Simulation summary

r2SCAN meta-GGA run on SiSe2 (space group P21/c), on the lattice of SiS2 finished: mean electron effective mass = 0.65 m_e